Simulation summary

| formula | system | method | remark | result |
|---|---|---|---|---|
| reaction Ti(CH3CH(CH3)OH)(CH3CH(CH3)O)3(NH2)* → Ti(CH3CH(CH3)O)3(NH2)* + CH3CH(CH3)OH* on N/Ti-terminated TiN(100) | - | r²SCAN+rVV10//rev-vdW-DF2 | this method puts whole depositions too far uphill | reaction energy for separately adsorbed reactants and products -0.28 eV |
| ZrO2 in the tetragonal P42/nmc phase with 6.25% germanium substitution on the cation sublattice | εxx = εyy = +1% referred to the polar phase's (111) plane, this phase's own lowest-energy orientation, one SQS realization, Zr30Ge2O64 | DFT (r2SCAN) | the same calculation in r2SCAN+rVV10 missed its lab check | total energy difference with respect to the Pca2_1 ferroelectric film -12.4 meV per formula unit |
| Er-doped polar orthorhombic HfO2 (Pca2₁) with Er on 6.25% of cation sites and charge-compensating vacancies on 1.56% of O sites | (001) film, in-plane biaxial strain 0%, a single quasi-random Hf30Er2O63 configuration | r²SCAN+rVV10 | - | mean net Bader charge of Er 2.20 e; mean net Bader charge of Hf 2.73 e; mean net Bader charge of O -1.37 e |
| the gas-phase reaction HN(CH3)2 + SiH(NH2)3 → H2 + Si(NH2)3(N(CH3)2) | second reactant: a molecular model of a hydride on nitride; surface modeled: silicon nitride | PW6B95-D3(BJ)//ωB97X-D3(BJ) | not checked against measurements | heat of reaction ΔH at 298 K -59.5 kJ/mol |
| gaseous MnCp2 | name: bis(cyclopentadienyl)manganese | PBE0-D3(BJ)//ωB97X-D3(BJ) | not checked against measurements | anion VDE 0.52 eV |
| gaseous TiCpF2⁻ | triplet, anion of: (cyclopentadienyl)difluorotitanium | r²SCAN-D4//ωB97X-D3(BJ) | the singlet is spin-contaminated, so the true gap may differ much; a ground state's spin is unsure | ΔE_elec(singlet − triplet) 0.12 eV |
| gas-phase reaction SnCl3(NEt2) → SnHCl3 + EtN=CHMe | - | transition-state theory on PBE0-D3(BJ) | not checked against measurements | log10 k_uni (s⁻¹) in the high-pressure limit at 200 °C -10.8; log10 k_uni (s⁻¹) in the high-pressure limit at 300 °C -6.6; log10 k_uni (s⁻¹) in the high-pressure limit at 400 °C -3.6 |
| amorphous mixed oxide of indium, gallium and zinc in the atomic proportions 2:2:1 | H atom (of a hydroxyl; nearest O at 1.001 and 1.62 Å; its O has Ga at 1.93 Å (which has 5 O), In at 2.19 Å (6 O)) at interstitial H (charge -1; as a hydroxyl; nearest metals Ga at 2.3 Å, In at 2.5 Å, In at 2.7 Å, In at 2.9 Å and Zn at 3.2 Å) | HSE06 on r²SCAN geometries | such values missed their lab check, which had only other elements; a learned potential made the glass; metals trap two of the electrons, and in HSE06 such forms are almost never as stable as charge +1 | nuclear quadrupole coupling constant C_Q of ²H 0.186 MHz; ηQ 0.11 |
| AlN | Si_N center, total spin moment of 2 μB in the +1 charge state and 1 μB in the 0 charge state | DFT (r2SCAN) | such energies were too low in their lab check | Eem^vert (e⁻ capture, initial q = +1) 2.39 eV; vertical absorption energy for exciting an electron from the defect at charge 0 to the conduction band 3.86 eV; vertical photoluminescence energy for hole capture at charge 0 1.04 eV; vertical photoionisation energy for hole release from charge state +1 2.52 eV |
| gaseous IrHF5 | - | PBE0-D3(BJ) | - | energy of the broken-symmetry doublet relative to the quartet 50.0 kJ/mol |
| clean Si(001)-(2×1) with a single substitutional Sn in the top layer, at the nearest equivalent site not directly bonded to the reaction site | reaction SiH2Cl2(g) → SiHCl2* + H* (dissociative adsorption) at the two atoms of one dimer (bare Si and bare Si), periodic surface cell, 2.36 nm² | r²SCAN+rVV10 | - | new Si-Si bond length in the product 2.32 angstrom; H-Si internuclear distance across the new bond in the optimized product structure 1.49 angstrom |
| gaseous InCl(OiPr)⁻ | singlet, anion of: chloro(isopropoxo)indium | ωB97X-D3(BJ) | - | Hirshfeld charge q(In) 0.04 e; Hirshfeld charge q(Cl) -0.50 e; Hirshfeld partial charge of the isopropoxo ligand -0.54 e |